First-principles data

According to SG4, orthorhombic Sc2NiPtPd2ZnCd (space group I212121) (remark: doubtful: it includes the strain energy of another functional's geometry) has an energy of mixing ΔE_mix (reference states: Sc2Pt2Pd2ZnCd and Sc2Ni2Pd2ZnCd, both in space group P-4m2) of 4.092 meV per atom.